First-principles data

a-SiOCN (11 at.% H, Si₄₀O₄₀N₁₈C₁₀H₁₄ supercell), one HF molecule by transition-state theory on r2SCAN+rVV10 (remark: not checked against measurements; the glass is a bond-switching model; for the intact gas, which may also react with the glass; uncertain by an order of magnitude or more; a real film may be far more permeable; in some cells one of the path's saddles is unconfirmed, so the barrier may be too low, or the gas only turns or shifts at the saddle) → log10 of the permeation coefficient in mol/(m·s·Pa) (low-pressure limit, 200 °C, median of 5 cells) -11.7, log10 of the permeation coefficient in mol/(m·s·Pa) (low-pressure limit, 400 °C, median of 5 cells) -12.2
Si₄₄N₆₂H₂₆ model of a-SiN:H with 20% hydrogen content, one HF molecule by transition-state theory on rev-vdW-DF2 on r2SCAN+rVV10 geometries (remark: not checked against measurements; the glass is a bond-switching model; may hold only below about 10^-1 Pa; for the intact gas, which may also react with the glass; may be too low, as a cell with no path isn't counted; uncertain by an order of magnitude or more; a real film may be far more permeable; in some cells one of the path's saddles is unconfirmed, so the barrier may be too low) → log10 of the permeation coefficient in mol/(m·s·Pa) (low-pressure limit, 25 °C, median of 3 cells) -21.2
amorphous hydrogenated silicon with 10 at.% hydrogen content (simulated as H₁₂Si₁₀₈), one H2O molecule by transition-state theory on r2SCAN+rVV10 (remark: not checked against measurements; a learned potential made the glass; for the intact gas, which may also react with the glass; uncertain by an order of magnitude or more; a real film may be far more permeable; in some cells the gas is partly an ion, which semilocal DFT favours, or a lower path may be missing, or what the saddle joins is unconfirmed, or one of the path's saddles is unconfirmed, so the barrier may be too low) → log10 of the permeation coefficient in mol/(m·s·Pa) (low-pressure limit, 200 °C, median of 5 cells) -43.7, log10 of the permeation coefficient in mol/(m·s·Pa) (low-pressure limit, 400 °C, median of 5 cells) -35.4
amorphous HfSiO4, one N2 molecule by transition-state theory on r2SCAN on r2SCAN+rVV10 geometries (remark: not checked against measurements; a learned potential made the glass; uncertain by an order of magnitude or more; a real film may be far more permeable; in some cells what the saddle joins is unconfirmed, or the top is approximate, as no saddle converged) → log10 of the permeation coefficient in mol/(m·s·Pa) (low-pressure limit, 25 °C, median of 5 cells) -51.3, log10 of the permeation coefficient in mol/(m·s·Pa) (low-pressure limit, 200 °C, median of 5 cells) -38.0, log10 of the permeation coefficient in mol/(m·s·Pa) (low-pressure limit, 400 °C, median of 5 cells) -31.2, log10 of the permeation coefficient in mol/(m·s·Pa) (low-pressure limit, 900 °C, median of 5 cells) -24.2
amorphous GeS2, one H2 molecule by transition-state theory on r2SCAN+rVV10 (remark: not checked against measurements; a learned potential made the glass; uncertain by an order of magnitude or more; a real film may be far more permeable; in some cells the top is approximate, as no saddle converged, or one of the path's saddles is unconfirmed, so the barrier may be too low) → log10 of the permeation coefficient in mol/(m·s·Pa) (low-pressure limit, 25 °C, median of 5 cells) -17.0, log10 of the permeation coefficient in mol/(m·s·Pa) (low-pressure limit, 200 °C, median of 5 cells) -15.3, log10 of the permeation coefficient in mol/(m·s·Pa) (low-pressure limit, 400 °C, median of 5 cells) -14.4
SiO₂ (amorphous, ordinary density, from bond switching), one NH3 molecule, at the migration bottleneck of one model cell, inside a ring containing 8 Si and 8 O, centre 1.9 Å from the nearest atom of the guest-free glass, minimum guest–host distance 2.04 Å (N–Si) by transition-state theory on r2SCAN+rVV10 (remark: not checked against measurements; the glass is a bond-switching model; uncertain by an order of magnitude or more; a real film may be far more permeable) → log10 of that cell's dilute-gas permeability in mol/(m s Pa) at 200 °C -21.5, log10 of that cell's dilute-gas permeability in mol/(m s Pa) at 400 °C -19.7, log10 of that cell's dilute-gas permeability in mol/(m s Pa) at 900 °C -17.8
glassy TiO₂, one H2 molecule, one amorphous cell, at its Ti5O5 ring bottleneck, nearest atom 1.64 Å from the center in the gas-free matrix, minimum penetrant–matrix distance H–O 1.85 Å by transition-state theory on r2SCAN+rVV10 (remark: not checked against measurements; a learned potential made the glass; for the intact gas, which may also react with the glass; a lower path may be missing; uncertain by an order of magnitude or more; a real film may be far more permeable) → log10 of that cell's dilute-gas permeability in mol/(m s Pa) at 25 °C -45.3, log10 of that cell's dilute-gas permeability in mol/(m s Pa) at 200 °C -33.6, log10 of that cell's dilute-gas permeability in mol/(m s Pa) at 400 °C -27.7
porous organosilicate glass (SiCOH) with two methyl groups to three Si (modelled as Si27C18O45H54), one CO molecule by transition-state theory on PBE0-D3(BJ) on r2SCAN+rVV10 geometries (remark: not checked against measurements; the glass is a bond-switching model; uncertain by an order of magnitude or more; a real film may be far more permeable; in some cells what the saddle joins is unconfirmed, or a lower path may be missing, or the top is approximate, as no saddle converged, or the gas only turns or shifts at the saddle) → log10 of the permeation coefficient in mol/(m·s·Pa) (low-pressure limit, 25 °C, median of 5 cells) -11.3, log10 of the permeation coefficient in mol/(m·s·Pa) (low-pressure limit, 200 °C, median of 5 cells) -11.8, log10 of the permeation coefficient in mol/(m·s·Pa) (low-pressure limit, 400 °C, median of 5 cells) -12.0
a-C:H (36 at.% H, C₉₆H₅₄), one NO molecule, bottleneck geometry for a single cell: centre to nearest atom of the empty glass 1.7 Å, shortest guest–glass separation N···H 1.81 Å by transition-state theory on r2SCAN+rVV10 (remark: not checked against measurements; the glass is a bond-switching model; the search can miss sites where the gas takes an electron or reacts; may hold only below about 10^5 Pa; uncertain by an order of magnitude or more; a real film may be far more permeable) → log10 of that cell's dilute-gas permeability in mol/(m s Pa) at 25 °C -28.2
organosilicate glass (SiCOH) with one methyl group to three Si (modelled as Si30C10O55H30), one Xe atom by transition-state theory on r2SCAN+rVV10 (remark: not checked against measurements; the glass is a bond-switching model; uncertain by an order of magnitude or more; a real film may be far more permeable; in some cells the top is approximate, as no saddle converged) → log10 of the permeation coefficient in mol/(m·s·Pa) (low-pressure limit, 25 °C, median of 5 cells) -29.4, log10 of the permeation coefficient in mol/(m·s·Pa) (low-pressure limit, 200 °C, median of 5 cells) -23.8, log10 of the permeation coefficient in mol/(m·s·Pa) (low-pressure limit, 400 °C, median of 5 cells) -20.9
a-SiBCN (8 at.% H, Si₂₈B₂₄N₅₄C₈H₁₀ supercell), one CH4 molecule, at one cell's bottleneck, in a ring of 3 Si, 4 B, 1 C and 6 N atoms, centred 1.37 Å from the nearest atom of the undisturbed glass, closest contact H to H 1.90 Å by transition-state theory on r2SCAN+rVV10 (remark: not checked against measurements; the glass is a bond-switching model; may hold only below about 10^5 Pa; for the intact gas, which may also react with the glass; uncertain by an order of magnitude or more; a real film may be far more permeable) → log10 of that cell's dilute-gas permeability in mol/(m s Pa) at 25 °C -65.0
glassy Si₂N₂O, one Ne atom, in the ring of 6 Si, 5 N and 1 O forming one cell's limiting constriction, whose centre lies 1.92 Å from the nearest atom of the undistorted network, shortest contact 2.19 Å for Ne···O by transition-state theory on r2SCAN+rVV10 (remark: not checked against measurements; a learned potential made the glass; uncertain by an order of magnitude or more; a real film may be far more permeable) → log10 of that cell's dilute-gas permeability in mol/(m s Pa) at 25 °C -37.5, log10 of that cell's dilute-gas permeability in mol/(m s Pa) at 200 °C -28.8, log10 of that cell's dilute-gas permeability in mol/(m s Pa) at 400 °C -24.4, log10 of that cell's dilute-gas permeability in mol/(m s Pa) at 900 °C -19.9
hydrogenated amorphous silicon carbide (a-SiC:H, 42 at.% H, Si₄₀C₄₄H₆₀ cell), one NO molecule by transition-state theory on r2SCAN on r2SCAN+rVV10 geometries (remark: not checked against measurements; the glass is a bond-switching model; the search can miss sites where the gas takes an electron or reacts; for the intact gas, which may also react with the glass; uncertain by an order of magnitude or more; a real film may be far more permeable; in some cells the gas is partly an ion, which semilocal DFT favours, or the barrier is only a lower bound for its path, or a lower path may be missing, or what the saddle joins is unconfirmed, or the top is approximate, as no saddle converged) → log10 of the permeation coefficient in mol/(m·s·Pa) (low-pressure limit, 25 °C, median of 5 cells) -42.8, log10 of the permeation coefficient in mol/(m·s·Pa) (low-pressure limit, 200 °C, median of 5 cells) -32.9, log10 of the permeation coefficient in mol/(m·s·Pa) (low-pressure limit, 400 °C, median of 5 cells) -27.8
amorphous SiO2 with one OH group to six Si (modelled as Si36O75H6), one Kr atom by transition-state theory on PBE0-D3(BJ) on r2SCAN+rVV10 geometries (remark: not checked against measurements; the glass is a bond-switching model; uncertain by an order of magnitude or more; a real film may be far more permeable) → log10 of the permeation coefficient in mol/(m·s·Pa) (low-pressure limit, 200 °C, median of 5 cells) -29.7, log10 of the permeation coefficient in mol/(m·s·Pa) (low-pressure limit, 400 °C, median of 5 cells) -25.2
phosphosilicate glass with one P to eight Si (modelled as Si32P4O74), one CO2 molecule, at one cell's bottleneck, centred 2.02 Å from the nearest atom of the undisturbed glass, closest contact C to O 2.46 Å by transition-state theory on r2SCAN+rVV10 (remark: not checked against measurements; the glass is a bond-switching model; bonds of the glass change; what the saddle joins is unconfirmed; the barrier is only a lower bound for its path; uncertain by an order of magnitude or more; a real film may be far more permeable) → log10 of that cell's dilute-gas permeability in mol/(m s Pa) at 200 °C -26.0, log10 of that cell's dilute-gas permeability in mol/(m s Pa) at 400 °C -23.0, log10 of that cell's dilute-gas permeability in mol/(m s Pa) at 900 °C -19.8
amorphous sp²-bonded BN, one NH3 molecule by transition-state theory on rev-vdW-DF2 on r2SCAN+rVV10 geometries (remark: not checked against measurements; the glass is a bond-switching model; for the intact gas, which may also react with the glass; uncertain by an order of magnitude or more; a real film may be far more permeable; in some cells a lower path may be missing, or the barrier is only a lower bound for its path, or one of the path's saddles is unconfirmed, so the barrier may be too low) → log10 of the permeation coefficient in mol/(m·s·Pa) (low-pressure limit, 200 °C, median of 5 cells) -42.3, log10 of the permeation coefficient in mol/(m·s·Pa) (low-pressure limit, 400 °C, median of 5 cells) -34.5